When gaseous Co(allyl)(CO) (name: (allyl)(carbonyl)cobalt) is calculated with G0W0@ωB97X-D3(BJ)//ωB97X-D3(BJ) (remark: not checked against measurements), the binding energy of occupied level 7 (counted from the highest, with levels of like energy grouped) is 9.9 eV, the binding energy of occupied level 8 (counted from the highest, with levels of like energy grouped) is 10.3 eV, the binding energy of occupied level 9 (counted from the highest, with levels of like energy grouped) is 11.5 eV, the binding energy of occupied level 10 (counted from the highest, with levels of like energy grouped) is 11.6 eV, the binding energy of occupied level 11 (counted from the highest, with levels of like energy grouped) is 13.1 eV and the binding energy of occupied level 12 (counted from the highest, with levels of like energy grouped) is 13.1 eV.

We ran G0W0@ωB97X-D3(BJ)//ωB97X-D3(BJ) on gaseous RuMeCl (name: chloro(methyl)ruthenium) (remark: not checked against measurements; a ground state's spin is unsure) and found that its binding energy of occupied level 7 (counted from the highest, with levels of like energy grouped) is 11.4 eV, its binding energy of occupied level 8 (counted from the highest, with levels of like energy grouped) is 12.2 eV, its binding energy of occupied level 9 (counted from the highest, with levels of like energy grouped) is 12.7 eV, its binding energy of occupied level 10 (counted from the highest, with levels of like energy grouped) is 12.8 eV, its binding energy of occupied level 11 (counted from the highest, with levels of like energy grouped) is 13.9 eV and its binding energy of occupied level 12 (counted from the highest, with levels of like energy grouped) is 14.1 eV.